Task: estimate the HISS result for the strontium-hydrogen pair (Sr_Hf–H_i) in monoclinic HfO2 (net spin 1 μB at charge 0 and 0 μB at charge -1) (remark: one charge is never the lowest (negative U); such values missed their lab check).
Answer: PL band width W(0 K) for electron capture by the 0 state 0.65 eV

Task: estimate the r²SCAN+rVV10 result for the reaction O-GaMe2* + H2O → O-GaMe(OH)* + CH4 (co-reactant's ligand exchange; following O-H* + GaMe3 → O-GaMe2* + CH4; the grafted Ga is bonded to two O of the surface) on a-InGaZnO4 surface, OH coverage 6.9 nm⁻² (1.16 nm² cell) (remark: one patch of a glass that a learned potential made).
Answer: change in the pre-reaction adsorption energy on including ZPE 0.11 eV

Q: What does harmonic transition-state theory on RPBE//rev-vdW-DF2 give for CH2CHO* → CHCHO* + H* on Mo(321)?
A: The decadic logarithm of the forward rate coefficient in s⁻¹ at 200 °C is 8.6, the decadic logarithm of the forward rate coefficient in s⁻¹ at 300 °C is 9.4, the decadic logarithm of the forward rate coefficient in s⁻¹ at 400 °C is 10.0 and the lg(k_rev/s⁻¹) at 300 °C, site-normalised, unit coverages is 4.1.

Q: What does PBEsol on HSE06 geometries give for Al on C's site in C (space group Fd-3m) (charge +1, spin 1, about C3v symmetry, nucleus: C with 4 C at 1.53 to 1.55 Å, 2.35 Å from the atom with the most spin, mean of 9 alike) (remark: probably depends on the cell's size)?
A: The isotropic ¹³C hyperfine coupling constant is 4.04 MHz, the ¹³C anisotropic hyperfine parameter b (A∥ = a + 2b) is 1.95 MHz and the net unpaired spin inside the atomic Voronoi polyhedron is 0.029 electrons.

Q: What does HSE06 on r²SCAN+rVV10 geometries give for AlN with 16.7% cation-site Lu doping in the layered-hexagonal (h-BN-type) phase, layers held planar (stress-free, one quasi-random Al40Lu8N48 cell) (remark: not checked against measurements)?
A: The energy relative to the wurtzite phase is 204.8 meV per formula unit.

Task: estimate the DFT (LDA) result for polar orthorhombic (Pca21) ZrO2 ((111) film at -2% biaxial strain, uniform polarization reversal through the tetragonal structure) (remark: the same calculation in r2SCAN+rVV10 missed its lab check; real films switch at far lower fields).
Answer: forward intrinsic coercive field (maximum-slope estimate from the switching path) 9.4 MV/cm and theoretical intrinsic coercivity from the steepest slope of the polarization-reversal path, backward 9.4 MV/cm

Task: estimate the RPBE//rev-vdW-DF2 result for the dissociation step *RhH(CO) → *RhH + *CO on the (111) facet of Rh (remark: this method puts whole depositions too far uphill).
Answer: ΔE_r (each adsorbed species calculated separately) -0.01 eV

Task: estimate the ωB97M-V//PBE0-D3(BJ) result for the gas-phase reaction Ir(MeCp)(chd) → Ir(chd) + MeCp (chd: 1,3-cyclohexadiene) (remark: not checked against measurements).
Answer: BDE at 298 K 528.4 kJ mol⁻¹, reaction Gibbs energy, Δ_rG, at T = 298 K and p = 1 bar 463 kJ mol⁻¹, reaction Gibbs energy, Δ_rG, at T = 500 K and p = 1 bar 418 kJ mol⁻¹ and reaction Gibbs energy, Δ_rG, at T = 700 K and p = 1 bar 373 kJ mol⁻¹

Task: estimate the HSE06-D3(BJ)//r²SCAN+rVV10 result for the reaction O-H* + HfCl4 → O-HfCl3* + HCl (first ligand exchange) on α-cristobalite SiO2(101) with 2.4 OSiMe3 and 2.4 OH per nm² (1.63 nm² cell) (remark: r2SCAN+rVV10 missed its lab check on barriers).
Answer: E_a from the adsorbed state 0.71 eV, TS energy vs. separated reactants -0.37 eV, ΔE‡_rev (adsorbed products) 0.30 eV and overall activation energy, largest rise from any state to a later one, with desorption included 0.79 eV

Q: What does optB88-vdW//rev-vdW-DF2 give for the reaction of adsorbed cyclo[CH2CHCHCHCHCHCHCH] with adsorbed O to adsorbed cyclo[CHCHCHCHCHCHCHCH] and OH on Cu(111) (remark: not checked against measurements)?
A: The ΔE_r (each adsorbed species calculated separately) is -0.65 eV.

Task: estimate the r²SCAN+rVV10 result for NMe3 adsorbed on Si(100)-(2×1), with one Cl on each dimer atom (coverage 0.85 per nm², intact) (remark: not checked against measurements).
Answer: ΔE_ads (negative means binding) -0.28 eV

Task: estimate the harmonic transition-state theory on rev-vdW-DF2 result for the fragmentation CHCHC(a) → CHC(a) + CH(a) on (210)-oriented TiSi with silicon termination (axis convention b < c < a) (remark: this method missed its lab check on barriers).
Answer: decadic logarithm of the forward rate coefficient in s⁻¹ at 200 °C -0.9, decadic logarithm of the forward rate coefficient in s⁻¹ at 300 °C 1.6, decadic logarithm of the forward rate coefficient in s⁻¹ at 400 °C 3.3 and lg(k_rev/s⁻¹) at 300 °C, site-normalised, unit coverages 6.1

Q: What does ωB97M-V//ωB97X-D3(BJ) give for gaseous MoCl4(PMe3) (name: tetrachloro(trimethylphosphine)molybdenum)?
A: The Mo 4d component of the MO hosting the attached electron after geometry relaxation of the anion is 70 %, the Cl 3p component of the MO hosting the attached electron after geometry relaxation of the anion is 26 % and the rms radius of the anion orbital holding the extra electron after geometry relaxation is 1.7 Å.

Task: estimate the ωB97M-V without VV10//ωB97X-D3(BJ) result for gaseous W(CO)2(NH3) (name: amminedicarbonyltungsten).
Answer: magnitude of the dipole moment 10.24 D

Q: What does DFT-PBEsol give for vacancy-compensated Mg-doped Pca2₁ ZrO2, Mg on 3.12% of cation sites and vacancies on 1.56% of O sites ((111) film at +2% biaxial strain, one quasi-random Zr31MgO63 cell, single domain, axis 1 the long one and 3 along the polarization as counted from fluorite) (remark: not checked against measurements)?
A: The elastic stiffness constant C11 is 267 GPa, the elastic stiffness constant C22 is 348 GPa, the elastic stiffness constant C33 is 353 GPa, the elastic stiffness constant C23 is 111 GPa, the elastic stiffness constant C13 is 77 GPa and the elastic stiffness constant C12 is 98 GPa.

Task: estimate the r²SCAN+rVV10 result for single Rh atom on Se-deficient freestanding monolayer 1T-PtSe2, one Se atom removed from the top surface (where it lands from above).
Answer: Rh Bader charge 0.27 e, Hirshfeld magnetic moment of Rh 1.01 μB, M_tot 1 μB and minimum Rh–Pt separation 2.52 Å

Q: What does LAK on r²SCAN geometries give for an O atom (bonded to 2 In and 1 Ga; 3.83 Å from the defect) at interstitial H (charge -1; as H on metal; nearest metals Ga at 1.6 Å, In at 1.9 Å, Ga at 2.7 Å, In at 2.9 Å and Ga at 3.0 Å) in amorphous oxide of In and Ga in the atomic ratio 1:1 (remark: such values missed their lab check; a learned potential made the glass; usually not the lowest form at this charge)?
A: The ¹⁷O quadrupole coupling constant (C_Q) is 5.05 MHz.

Task: estimate the DFT-r2SCAN result for a nitrogen-on-arsenic substitution (N_As) in zinc-blende AsB (neutral).
Answer: direction-independent on-site spring constant k of nitrogen 16.0 eV/Å²

Task: estimate the r²SCAN+rVV10//rev-vdW-DF2 result for the surface reaction SiFN(CH3)2_ads → N(CH3)2_ads + SiF_ads on NbSi2(10-12), Si termination (remark: the same calculation in rev-vdW-DF2 missed its lab check; the barrier may be too low, as DFT didn't follow the whole path).
Answer: reaction barrier measured from the adsorbed reactant 0.41 eV

Task: estimate the HSE06 on r²SCAN geometries result for a Ga atom (bonded to 4 O; 3.45 Å from the defect) at an O vacancy holding one H (charge -1; as H on metal; the missing O was bonded to 2 In and 1 Ga; nearest metals Ga at 1.5 Å, In at 1.7 Å, In at 2.3 Å, Ga at 3.8 Å and In at 3.9 Å) in a-In–Ga–Zn–O with cation ratio In:Ga:Zn = 2:1:1 (remark: such values missed their lab check; a learned potential made the glass; metals trap two of the electrons, and in HSE06 such forms are almost never as stable as charge +1).
Answer: C_Q(⁷¹Ga) 20.5 MHz

Task: estimate the PBEsol ΔSCF on r²SCAN+rVV10 geometries result for a surface O atom (bonded to 3 Ru, and to Ti of the adsorbate; 0.4 Å above the adsorbate-free surface's top heavy atom; one of 2 alike) beside reacted TiCl4 (split into Cl3Ti (on O and Ru) and Cl (on Ru)) on Ru(0001), with a quarter layer of O in hcp hollows (2×2) (coverage 0.99 per nm²) (remark: its lab check passed, but had no case like this; other products may be lower).
Answer: E_B(O 1s) (E_F = 0, calibrated to one experimental line) 530.48 eV

Q: What does rev-vdW-DF2 with spin-orbit coupling give for the polar AbA BcB configuration of parallel bilayer WSe2 (under a vertical pressure of 0.5 GPa, sites lettered from the bottom, anions in capitals) (remark: not checked against measurements)?
A: The valence-band splitting Δ_v(K) between the two highest bands is 71 meV and the atom-averaged electrostatic potential of the upper layer minus that of the lower layer is -57.5 mV.

Task: estimate the DFT-r2SCAN result for a Zn atom (bonded to 4 O; 2.98 Å from the defect) at interstitial H (charge +1; as a hydroxyl; nearest metals Zn at 2.5 Å, Zn at 2.5 Å, Zn at 2.6 Å, Zn at 2.7 Å and Zn at 2.8 Å) in amorphous oxide of In and Zn in the atomic ratio 1:5 (remark: such values missed their lab check; a learned potential made the glass; includes a lasting rearrangement of the glass).
Answer: QCC C_Q for Zn-67 13.8 MHz and η (EFG) 0.21

Q: What does RPBE//rev-vdW-DF2 give for Al(N(CH3)2)F/RhAl(110) (Al/Rh termination) (remark: the same calculation in rev-vdW-DF2 missed its lab check)?
A: The formation energy referenced to solid Al and gas-phase CH4, NH3, HF and H2 is -0.54 eV.

Q: What does ωB97M-V//PBE0-D3(BJ) give for the gas-phase reaction Mg(acac)2(PH3) → Mg(acac)2 + PH3 (acac: acetylacetonato) (remark: not checked against measurements; a ligand is only loosely held)?
A: The BDE at 298 K is 11.3 kJ mol⁻¹, the reaction Gibbs energy, Δ_rG, at T = 298 K and p = 1 bar is -21 kJ mol⁻¹, the reaction Gibbs energy, Δ_rG, at T = 500 K and p = 1 bar is -46 kJ mol⁻¹ and the reaction Gibbs energy, Δ_rG, at T = 700 K and p = 1 bar is -71 kJ mol⁻¹.

Q: What does ωB97X-D3(BJ) give for the gas-phase complex formed between WCl5 and cyclic NHSiH2NHSiH2 before they react to yield W(NHSiH2NHSiH2Cl)Cl4 (doublet; second reactant: a molecular model of a silazane ring of two Si; surface modeled: silicon nitride)?
A: The r_W–Cl (bond cleaved in the reaction) is 2.32 Å, the Mayer bond order of the reaction's scissile W–Cl bond is 1.03, the r_Si–N (bond cleaved in the reaction) is 1.81 Å, the Mayer bond order of the reaction's scissile Si–N bond is 0.84, the r(W–N) for the bond made in the reaction is 2.20 Å and the W–N Mayer BO (bond made in the reaction) is 0.50.

Q: What does rev-vdW-DF2 give for BHCl* → BCl* + H* on Ir(111) (remark: the saddle is mainly another motion than the bond's breaking)?
A: The transition-state B–H bond length for the bond being broken is 1.22 Å, the rigid-slab imaginary frequency at the first-order saddle point, given as a positive number is 311 cm⁻¹, the net adsorbate charge at the transition state from Bader analysis is 0.04 e and the ZPE correction to E_a,fwd is -0.03 eV.

Task: estimate the rev-vdW-DF2 result for C2 on Ni(111).
Answer: total net Bader charge summed over the adsorbate atoms -0.87 e, work function change upon adsorption at one adsorbate per 0.85 nm² 0.22 eV and top harmonic vibrational frequency of the adsorbed species 1398 cm⁻¹

Q: What does DFT (LDA) give for a 5-layer stack of BN in Ab Ca Bc Ca Ab stacking (sites lettered from the bottom, anions in capitals) (remark: not checked against measurements)?
A: The valence band edge E_v relative to the vacuum above the top surface is -5.886 eV and the conduction band minimum relative to the top vacuum level is -1.826 eV.

Q: What does scalar-relativistic LDA give for the B + F system (two neutral atoms in free space) (lowest electronic state found, relative to the separate atoms) (remark: not checked against measurements)?
A: The V(r = 0.25 Å) is 699.6 eV, the V(r = 0.3 Å) is 477.3 eV, the V(r = 0.35 Å) is 345.4 eV, the V(r = 0.4 Å) is 257.2 eV, the V(r = 0.45 Å) is 189.2 eV and the V(r = 0.5 Å) is 136.4 eV.

Task: estimate the B2GP-PLYP-D3(BJ)//ωB97X-D3(BJ) result for the gas-phase EI fragmentation pathway ZrF4(C2H4) + e⁻ → ZrF3(C2H4) + F⁺ + 2e⁻ (remark: not checked against measurements).
Answer: thermodynamic threshold energy at 0 K 23.39 eV

Task: estimate the one-shot HSE06 on r²SCAN+rVV10 orbitals and geometries result for a free-standing (-111) film of 6 cation layers cut from monoclinic (P21/c) HfO2 (bare, doped with 1 Nb for Hf and 1 N for O per 44 Å² cell, dopants in the second cation layer) (remark: not checked against measurements; the k-mesh can miss a band edge).
Answer: ionization energy (IE) on the side nearer the dopant atoms 7.62 eV, IP (far surface) 7.47 eV, E_EA at the dopant-side face 3.06 eV, E_vac − E_CBM at the far surface 2.91 eV and calculated bandgap energy (counting any surface states) 4.56 eV